First-principles data

Within optB86b-vdW, PbBi2O4 (space group I4/mmm) is found to have a formation energy from the elements of -1.12 eV atom⁻¹. Within HSEsol, Li7MgCd4AlGe3O16 (space group P1) is found to have a formation energy from the elements of -1.99 eV atom⁻¹. Cs2KNbF6 (space group I4/mmm) was studied in r²SCAN, where its formation energy from the elements equals -3.08 eV atom⁻¹. Within r²SCAN, BeGaSiN3 (space group Cc) is found to have a formation energy from the elements of -1.12 eV atom⁻¹. Ag5In2O6 (space group P-31m) was studied in r²SCAN, where its formation energy from the elements equals -0.80 eV atom⁻¹. Within r²SCAN, CuAsF6 (space group R-3) (no spin) is found to have a formation energy from the elements of -2.01 eV atom⁻¹. KTh2O2 (space group I4/mmm) was studied in r²SCAN, where its formation energy from the elements equals -2.00 eV atom⁻¹. Within r²SCAN, Na2Mg2Zr6Al2N3 (space group P-3m1) is found to have a formation energy from the elements of -0.88 eV atom⁻¹.